tetragonal Hf₃GeO₈ in I4̄2m was studied in G0W0 with spin-orbit coupling, where its calculated band gap equals 6.90 eV.

Within DFT-HSE06, PtSn11O24 in Pmmm is found to have a calculated band gap of 2.57 eV.

Within DFT-HSE06, rhombohedral AlGeSe in R3̄m is found to have a calculated band gap of 1.38 eV.

Within PBE0, triclinic Ag₂CuPO₄ in P1 is found to have a calculated band gap of 2.44 eV.

Within DFT-HSE06, triclinic Gd₈Al₇MoO₂₄ in P1̄ is found to have a calculated band gap of 3.33 eV.

Within DFT-r2SCAN, Zr3Pd12Cd in P4/mmm is found to have a calculated band gap of 0.00 eV.

cubic NiRhBe₂ in Fm3̄m was studied in DFT-r2SCAN, where its calculated band gap equals 0.00 eV.

tetragonal AgCuHgSnTe₄ in I4̄ was studied in HSE06+D3, where its calculated band gap equals 0.43 eV.

Within r2SCAN+rVV10, hexagonal Ba₄Al₃Si₅ in P6̄m2 is found to have a calculated band gap of 0.00 eV.

monoclinic Ag₂In₂Te₃S in C2 was studied in HSE06+D3, where its calculated band gap equals 1.18 eV.

Within HSE06+D3, orthorhombic Ag₂GeTe₂S in Cmc2₁ is found to have a calculated band gap of 0.85 eV.

trigonal LaCuZnP₂ in P3m1 was studied in DFT-HSE06, where its calculated band gap equals 0.49 eV.

triclinic BiCuP₂S₆ in P1̄ was studied in DFT-HSE06, where its calculated band gap equals 1.86 eV.

Within DFT-HSE06, Ac2AsTe in Pmmn is found to have a calculated band gap of 0.00 eV.

tetragonal HgBeSe₂ in I4̄2d was studied in r2SCANh, where its calculated band gap equals 1.92 eV.

monoclinic Li₂Ti₄O₇(OH) in Pc was studied in DFT-r2SCAN, where its calculated band gap equals 0.17 eV.